* La2Cr2CSi2 (I4/mmm, #139): DFT-HSE06 average DOS within approximately ±0.4 eV of the Fermi level 0.390 states/eV per atom
* CaSnO3 (Pnma), S substituting for O (next to 2 Ca and 2 Sn), 1 in 24: MS1 (remark: doubtful: it includes the strain energy of another functional's geometry) substitutional energy 3.82 eV
* ZrNbAl4 (F-43m, #216), neutral niobium vacancy (VNb), simulation box of 24 atoms: DFT-r2SCAN average DOS within approximately ±0.4 eV of the Fermi level 0.505 states/eV per atom
* BaSn2Te3 (Pmc2_1, #26), neutral barium vacancy (VBa), 24-atom host supercell, chemical potentials taken from the elemental phases: DFT (LDA) (remark: doubtful: it includes the strain energy of another functional's geometry) E_f 4.65 eV
* MgSi2O5 (Cmcm), (001) surface, 14.4 Å film: DFT-HSE06 mean nearest-neighbour (NN) spacing 1.698 Å, film thickness t from the outermost nuclear positions 13.57 Å, min. internuclear distance 1.548 Å
* CuGaSTe (Cc, #9): DFT-PBEsol (remark: without LO-TO splitting) top zone-centre optical mode 329 cm^-1
* CaRh2Si2 (I4/mmm): DFT-PBEsol E_f -1.01 eV per atom
* Ni2Zr2Ge3 (010) (Cmcm, #63), t_film = 8.5 Å: HISS work function Φ 4.35 eV
* Zn7S4Te3 (R3m, #160), neutral interstitial copper atom (Cu_i), 42-atom host supercell, chemical potentials taken from the elemental phases: DFT-r2SCAN E_f 2.49 eV
* Hf3GaN2 (P6_3/mmc, #194), substitutional carbon on the nitrogen site (CN), substitution level 1/16: r2SCAN+SOC average DOS within approximately ±0.4 eV of the Fermi level 0.361 states/eV per atom
* La8Ge5Sb (I-4, #82), neutral lanthanum vacancy (VLa) (3-fold site), simulation box of 28 atoms: MS2 (remark: doubtful) average DOS within approximately ±0.4 eV of the Fermi level 0.579 states/eV per atom
* SrMg6Al2 (P4/mmm, #123), neutral magnesium vacancy (VMg) (site 2 of 3), 72-atom host supercell, chemical potentials taken from the elemental phases: AM05 (remark: doubtful: it includes the strain energy of another functional's geometry) E_f 1.12 eV
* CuSnSb2 (I-42d), (110) surface, 6.5 Å film: r2SCAN+SOC surface energy 0.58 J/m^2
* IrCoSi (P4/nmm), Fe substituting for Ir, 1 in 8: DFT-r2SCAN electron spin polarization in an energy window around EF -53.41 %, highest spin moment of any atom 2.737 μ_B
* Ag7Al3 (P1, #1): HSE03 average DOS within approximately ±0.4 eV of the Fermi level 0.231 states/eV per atom
* Au2GeBi2 (P-1): vdW-DF3-opt1 average DOS within approximately ±0.2 eV of the Fermi level 0.415 states/eV per atom
* Hf3ZrTi2Ni2 (I4mm): optB88-vdW average DOS within approximately ±0.4 eV of the Fermi level 1.071 states/eV per atom
* Rh2Au3Zn4 (P-3m1, #164), neutral gold vacancy (VAu) (next to 3 Au, 4 Rh and 7 Zn), simulation box of 36 atoms: r2SCAN+SOC average DOS within approximately ±0.4 eV of the Fermi level 0.267 states/eV per atom
* AuBiOS (Cmme, #67): DFT (LDA) average DOS within approximately ±0.4 eV of the Fermi level 0.058 states/eV per atom
* HfZr2MoC4 (R3m, #160): DFT-HSE06 average DOS within approximately ±0.4 eV of the Fermi level 0.173 states/eV per atom
* Ta2NbP3, (10-10) thin film, approximately 10 Å in thickness, {11-20}-oriented with respect to the parent hexagonal axes: DFT-r2SCAN average DOS within approximately ±0.2 eV of the Fermi level 0.409 states/eV per atom
* Cd3Zn3Se5Te (Cm, #8), substitutional indium on the cadmium site (InCd) (site 2 of 3), substitution level 1/9: DFT-r2SCAN a-axis length 14.15 Å, b-axis length 4.234 Å, cell parameter along the c axis 11.97 Å, average distance from the impurity site to the 4 nearest atoms 2.730 Å, volume change per atom 1.120 %
* Mn2Fe4MgZnN2 (I4/mmm, #139): DFT-PBEsol E_f -0.22 eV per atom
* Au3Zn2Cu6 (C2/m, #12): DFT-HSE06 theoretical VBM–CBM gap 0.00 eV
* K2SrZn2S4 (C2/m, #12): DFT-r2SCAN hole conductivity effective mass (directional harmonic mean) 0.967 m_e
* D019 Mn3Ga, substitutional iron on the gallium site (FeGa), substitution level 1/6: HSE03 (remark: not the ground state) average DOS within approximately ±0.4 eV of the Fermi level 0.426 states/eV per atom, electron spin polarization in an energy window around EF -35.43 %, total magnetic moment per cell 74.6 μ_B, highest spin moment of any atom 4.107 μ_B
* Mg3Ga (Pmmn, #59), substitutional tin on the gallium site (SnGa), substitution level 1/8: DFT (LDA) average DOS within approximately ±0.4 eV of the Fermi level 0.397 states/eV per atom
* Ca3Au2AgIn3 (P-62m), (10-10) surface, 13.7 Å film: DFT-HSE06 (remark: doubtful) average DOS within approximately ±0.2 eV of the Fermi level 0.395 states/eV per atom
* RhO2 (Pa-3), (001) surface, 14.4 Å film: r2SCAN+D3(BJ)-ATM work function Φ 5.79 eV
* K2NaLiAg4I8 (P222, #16): DFT-HSE06 lowest photon energy hν with α ≥ 10 μm⁻¹ 3.942 eV, reflectivity at 589 nm 11.64 %, refractive index n (λ = 589 nm) 2.036, optical extinction coefficient at a wavelength of 589 nm 0.000, refractive index n (λ = 193 nm) 2.162, optical extinction coefficient at a wavelength of 193 nm 0.898
* Ag5Al (P4/mmm), neutral Ag vacancy (site 3 of 3), 24-atom cell: DFT-PBEsol average DOS within approximately ±0.4 eV of the Fermi level 0.298 states/eV per atom
* TiNb2Si3Ge3 (C2, #5): optB88-vdW (remark: doubtful: it includes the strain energy of another functional's geometry) E_mix (ref. TiNb2Ge6 and TiNb2Si6, both C222) 26.48 meV per atom